crystal  space group  functional  remark  high-frequency edge of the phonon DOS [1/cm]
ordered Ba0.5Ca0.5As  P-6m2, #187  r²SCAN+rVV10  may be too low, without LO-TO splitting  237